{"compound": "adsorbate-free Ru(0001)", "system": "C atom (in C13H17HfO; bonded to H, 2 C and Hf, and to Ru of the surface; one of 2 alike) of reacted Hf(MeCp)2Me(OMe) (split into C13H17HfO (on Ru) and CH3 (on Ru)), coverage 0.63 per nm²", "method": "r2SCAN+rVV10", "remark": "other products may be lower", "bond length C-H [Å]": 1.13, "shortest bond length C-C [Å]": 1.43, "longest bond length C-C [Å]": 1.44, "bond length C-Hf [Å]": 2.49, "bond length C-Ru (to the surface) [Å]": 2.42, "height above the adsorbate-free surface's top heavy atom [Å]": 2.5}
{"compound": "homogeneous gas reaction in which Si(CH₃)₄ and Zn(C₂H₅)₂ swap ligands to yield Si(CH₂CH₃)(CH₃)₃ and Zn(C₂H₅)(CH₃)", "method": "ωB97M-V//ωB97X-D3(BJ)", "remark": "not checked against measurements", "reaction enthalpy at 298 K [kJ/mol]": -9.8, "Gibbs energy of reaction at 100 °C and 1 bar [kJ/mol]": -18.3, "Gibbs energy of reaction at 200 °C and 1 bar [kJ/mol]": -20.4, "Gibbs energy of reaction at 300 °C and 1 bar [kJ/mol]": -22.4, "Gibbs energy of reaction at 400 °C and 1 bar [kJ/mol]": -24.4}